DFT results

[r2SCAN with HSE06 band edges] Ba2AgSi3 [Fddd], C on Si's site, site 16f at 0.12 0.47 0.12, in the growth that favours it most: ΔE_f(q = 0) with the Fermi energy at the VBM = 1.98 eV
[r²SCAN] Cu₂In₂TeS₃ [C2], self-localized hole (remark: no self-trapped carrier was found): energy gain of the trapped state over the delocalized state = 0.00 eV
[HSE] Ca₃Al₂P₄(001) slab [C2/c], a half layer of Ca termination above Al, from the bulk band edges: electron affinity χ = 2.15 eV
[RPA+ on r2SCAN's orbitals] GaAs, Hf migration by the interstitial mechanism, zinc-blende, charge +2, unpaired electrons: 2 (remark: The search reached its limit of time before it had tried every likely hop, so a lower path is likelier than usual; If the spin changes on the way, to 0 unpaired electrons, the barrier in r2SCAN could be as low as 0.98 eV; If the spin changes on the way, to 0 unpaired electrons, the barrier in HSE06 could be as low as 1.01 eV): ΔE_m for three-dimensional migration = 1.73 eV
[r²SCAN] TiNb₃S₆(101̄0) slab [P6₃22], a half layer of Nb₂S₄ termination above TiNb₂S₄: μ_loc (topmost Ti atoms) = 0.09 μB
[r2SCAN+rVV10] PdGeSeS2 [C2/m], (20-1) surface, ending in Se over Pd, from the bulk band edges: electron affinity χ = 4.61 eV
[r²SCAN] ZrPt₃Al₂(101̄0) slab [P6₃/mmc], a half layer of ZrPt termination above PtAl: surface energy = 2.06 J/m^2
[r²SCAN] 2H-SiC [P63mc], (11-20) surface, ending in SiC over SiC: surface energy = 2.85 J/m^2; vs expt.: SiC (hexagonal, P63mc): mean surface energy = 3 J/m²
[r²SCAN] Sc₀.₃₆₉Y₀.₆₃₁N [Fm3̄m], disordered solid solution: cell volume per atom = 13.5 Å³/atom
[HSE] Mg₁₄CdZnO₁₆(010) slab [Pmmm], Mg₃CdO₄ termination above Mg₄O₄, from the bulk band edges: ionization potential = 4.31 eV
[HSE] Ba₈In₈O₁₉ [Cm], H in an interstitial position: (+1/-1) thermodynamic transition level above the valence band edge = 1.98 eV, (+1/-1) thermodynamic transition level below the conduction band edge = 0.53 eV
[r2SCAN+rVV10] V2O5 [Pnma], (100) surface, ending in O over VO2, from the bulk band edges: ionization potential = 8.87 eV